First-principles data

bare W(110) as against amorphous SiO2 with 4.1 × 10¹⁴ OH/cm², initial uptake of MoOCl4 after the inhibitor butanal (100 Pa; a layer with a one-molecule gap in each cell wherever it stays), at 10 Pa precursor by transition-state theory on r2SCAN+rVV10 (no better than guessing on published processes) (remark: this method missed its lab check on sticking probabilities; first steps on ideal surfaces, not a film's selectivity; one patch of a glass that a learned potential made; the slab has a lower form; this approach missed its lab check on selectivity; uptake on W(110) may be too high) → orders of magnitude by which uptake on W(110) is faster than on SiO2 at 250 °C 1.2, orders of magnitude by which uptake on W(110) is faster than on SiO2 at 400 °C 1.8, orders of magnitude by which uptake on W(110) is faster than on SiO2 at 550 °C 2.3